{"compound": "RbNaLiTlF6", "space_group": "P21/c", "method": "r2SCAN", "net magnetic moment [μB/atom]": 0.00}
{"compound": "tetragonal Ba10CuB5N12", "space_group": "P4/mmm", "system": "(1 1 0) face", "method": "r2SCAN", "surface energy [J/m2]": 0.74}
{"compound": "MgZn3As4", "space_group": "P21", "method": "r²SCAN+rVV10", "density [g/cm³]": 5.45, "energy above competing phases [meV/atom]": 62, "cohesive energy [eV/atom]": 2.67}
{"compound": "tetragonal BaMn4O8", "space_group": "I4/m", "system": "neutral missing O atom, under oxygen-rich conditions", "method": "r2SCAN", "formation energy [eV]": 2.81}
{"compound": "rhombohedral CeTb3Se6", "space_group": "R3", "method": "r2SCAN", "formation energy [eV/atom]": -2.17}
{"compound": "trigonal Fe5Ge", "space_group": "P-3m1", "method": "r2SCAN", "largest atomic moment [μB]": 2.79, "magnetisation [T]": 2.09, "size of the spin polarisation at Fermi level [%]": 47, "lead of parallel spins over the best other order [meV per magnetic atom]": 66}
{"compound": "Sr3Ag2As3", "space_group": "Cmcm", "system": "neutral Sr vacancy, Sr-rich", "method": "r2SCAN", "formation energy [eV]": 4.88}
{"compound": "orthorhombic Ta2Nb2Ni2Pt3", "space_group": "Cmmm", "method": "r2SCAN", "volume [Å³/atom]": 15.0}
{"compound": "rhombohedral Ba3BeO4", "space_group": "R-3c", "method": "an optimally tuned hybrid with spin-orbit coupling", "computed band gap [eV]": 4.98}
{"compound": "hexagonal Cr2(TeO3)3", "space_group": "P6_3/m", "system": "(10-10) face", "method": "r2SCAN", "surface energy [J/m2]": 0.64}
{"compound": "trigonal Ba5W4O15", "space_group": "P-3m1", "system": "(01-11) face", "method": "PET-MAD, on structures that it relaxed and DFT didn't", "remark": "on (01−11), next to Ba and W", "energy of H2's fragments side by side by a learned potential, which relaxed the structures [eV]": -0.98}
{"compound": "monoclinic Zn7PtTa16O48", "space_group": "C2/m", "system": "non-spin-polarized", "method": "r²SCANh", "density [g/cm³]": 8.67}
{"compound": "monoclinic Rh4GeSbAs2", "space_group": "Pm", "system": "(0 0 1) face", "method": "r2SCAN", "remark": "on the As side of (001), next to Rh", "barrier to splitting gaseous H2 in r2SCAN [eV]": 0.18, "barrier to splitting adsorbed H2 in r2SCAN [eV]": 0.29, "transition-state energy for splitting H2 in r2SCAN [eV]": 0.18, "energy of H2's fragments side by side in r2SCAN [eV]": 0.14}
{"compound": "SrScSb", "space_group": "P4/nmm", "method": "r²SCAN+rVV10", "bulk modulus [GPa]": 48}
{"compound": "rhombohedral Th2CAs", "space_group": "R-3m", "method": "r2SCAN", "bulk modulus [GPa]": 126}
{"compound": "tetragonal Sc2CF", "space_group": "I4_1/amd", "method": "PBEsol", "surface energy of the lowest termination of the easiest face [J/m²]": 0.76}
{"compound": "monoclinic NaSr3Fe8As8", "space_group": "C2/m", "method": "r2SCAN", "net magnetic moment [μB/atom]": 0.00}
{"compound": "triclinic HgF2·H2O", "space_group": "P-1", "method": "r²SCAN+rVV10", "density [g/cm³]": 6.96, "energy above competing phases [meV/atom]": 19, "cohesive energy [eV/atom]": 3.03}
{"compound": "rhombohedral MgZn4Al6TiO16", "space_group": "R-3m", "method": "r2SCAN", "energy above competing phases [meV/atom]": 30}
{"compound": "monoclinic Li2BeO2", "space_group": "P2_1/c", "method": "r2SCAN", "density [g/cm³]": 2.37, "energy above competing phases [meV/atom]": 7, "cohesive energy [eV/atom]": 4.91}
{"compound": "B6N5", "space_group": "P21/c", "method": "r2SCAN", "largest atomic moment [μB]": 0.04, "magnetisation [T]": 0.02, "size of the spin polarisation at Fermi level [%]": 74}
{"compound": "trigonal Na2(BH4)Cl", "space_group": "P-3m1", "method": "r²SCAN+rVV10", "computed band gap [eV]": 5.95}
{"compound": "monoclinic MoFe3B4", "space_group": "Pm", "method": "r2SCAN", "density [g/cm³]": 7.17, "energy above competing phases [meV/atom]": 39, "cohesive energy [eV/atom]": 5.84, "states at Fermi level [per eV per atom]": 0.44}
{"compound": "trigonal ordered Zr1.5Ti1.5Mo2Te1.5Se2S6.5", "space_group": "P3", "method": "r2SCAN", "net magnetic moment [μB/atom]": 0.00}
{"compound": "Na5TlCo2Hf2V6O24", "space_group": "C2", "method": "r2SCAN", "density [g/cm³]": 4.67, "energy above competing phases [meV/atom]": 5, "cohesive energy [eV/atom]": 5.66}
{"compound": "orthorhombic BiRh3Te2", "space_group": "Cmcm", "system": "(3 1 1) face", "method": "r²SCAN+rVV10", "work function [eV]": 4.56}
{"compound": "TcGa31Sn7Sb16AsTe8", "space_group": "Cm", "method": "r²SCAN+rVV10", "net magnetic moment [μB/atom]": 0.08}
{"compound": "GdAg8Hg15ZnB7Se32", "space_group": "P2", "method": "r²SCAN+rVV10", "remark": "the magnetic order is undecided", "net magnetic moment [μB/atom]": 0.11}
{"compound": "monoclinic AcCuTeSe", "space_group": "P2_1/c", "method": "r²SCAN+rVV10", "net magnetic moment [μB/atom]": 0.00}
{"compound": "tetragonal ZnAl2GeN4", "space_group": "I-4", "method": "r2SCAN", "formation energy [eV/atom]": -0.96}
{"compound": "BaAlF5", "space_group": "P21/c", "method": "HSE06", "computed band gap [eV]": 9.67}
{"compound": "zinc-blende GeC", "space_group": "F-43m", "method": "r2SCAN", "volume [Å³/atom]": 12.0}